Computed values

With PBEsol Born charges, we obtain for the cell's unreacted Si-H bonds (4, held in place) around the step Si-H* + RuCp2 → Si-Ru(C5H5)* + CpH on H-terminated Si(100)-(2×1) (one H per dimer atom) (1.2 nm² cell) (remark: not checked against measurements; rough, from few k-points) a total stretching-mode intensity IIR before the reaction step (surface-normal field) of 54 km/mol.